Simulation summary

Formula	Method	VBO (film − the substrate) [eV]	CBO (film − the substrate) [eV]
Fm-3m PbS(100) on I4/mmm Ba2SnO4(001)	r2SCAN+rVV10 with HSE06 band edges	2.55	-1.43
BeO(11-20)/GaSb(110) stack	r2SCAN+rVV10 with HSE06 band edges	-3.91	5.07
MgF2(100)/KZnF3(100) stack	r2SCAN+rVV10 with HSE06 band edges	-1.94	1.31
SrCO3(001)/SrAu2O4(100) stack	r2SCAN+rVV10 with HSE06 band edges	-0.928	2.35
KLuS2(10-14)/RbLuS2(10-14) stack	r2SCAN+rVV10 with HSE06 band edges	-0.135	-0.0855
tetragonal ZrO2(001)/ferroelectric orthorhombic HfO2(100) stack	r2SCAN+rVV10 with HSE06 band edges	-0.219	-0.567
AlF3(0001)/Te2O5(001) stack, coincidence cell 3	r2SCAN+rVV10 with HSE06 band edges	-2.88	4.53
Ba4Sb2O(101)/Ba2ZnAs2(110) stack	r2SCAN+rVV10 with HSE06 band edges	0.294	0.134
LiI(110)/As2Te3(201) stack	r2SCAN+rVV10 with HSE06 band edges	-1.39	2.91
LaRhO3(001)/Ge3N4(10-10) stack	r2SCAN+rVV10 with HSE06 band edges	-0.816	-2.49
LaOCl(001)/Cu2O(110) stack	r2SCAN+rVV10 with HSE06 band edges	-3.89	-0.244
I-42m Zr3GeO8(101) on P21/c Ag2SiS3(001)	r2SCAN+rVV10 with HSE06 band edges	-1.37	1.84